Computed values

Na$_3$Pd in I4/mmm | hybrid DFT (HSE06) | lowest zone-center optical phonon frequency (negative if imaginary): 71.63 cm^-1
Ag$_2$CuIn in P4/mmm | PET-OMat-S (machine-learned potential) | average volume per atom: 17.5 Å3/atom
Cd5SSe3Te in R3m, at 2 GPa | DFT (PBEsol) | average volume per atom: 27.5 Å3/atom
KTl2TaO4 in Cm | DFT (PBEsol) | electron effective mass: 0.71 mₑ
epsilon-Ag3Sn in Pmmn | hybrid DFT (HSE06) | lowest zone-center optical phonon frequency (negative if imaginary): 62.32 cm^-1
Cs$_3$AgO in P6$_3$/mmc | AM05 (remark: doubtful: it includes the strain energy of another functional's geometry) | enthalpy of formation: -0.56 eV atom⁻¹
CaH$_4$Se$_2$Br$_2$ in C2/m | AM05 | lowest zone-center optical phonon frequency (negative if imaginary): -238.7 cm^-1
V$_9$Ti$_2$Re in Cmmm, +3% biaxial strain in the (010) plane | DFT (r2SCAN) | longest V bond length in the first coordination shell: 3.281 Å | lattice strain perpendicular to the (010) planes: -4.002 %
SrNb$_2$Au$_2$ in I4/mmm | DFT (PBEsol) | average volume per atom: 21.5 Å3/atom
Bi$_4$Sb$_2$S$_3$ in P$\bar{3}$m1 | r²SCAN+D3(BJ) | average volume per atom: 28.4 Å3/atom
NbV$_3$C$_4$ in Pmm2 | v2-sregTM | mean density of states in a window of roughly ±0.2 eV centred on E$_F$: 0.649 states/eV per atom
MgBe$_3$O$_4$ in Cm | DFT-LDA | Voigt–Reuss–Hill shear modulus: 88.13 GPa | Hill-averaged Young's modulus: 229.2 GPa | highest phonon frequency at q = 0 for the cell used in the calculation: 891.3 cm^-1 | mixing enthalpy with respect to P63mc BeO and P63mc MgO: 131.4 meV atom⁻¹ | ν$_H$: 0.300 | longitudinal wave velocity of the polycrystalline aggregate: 10.10 km/s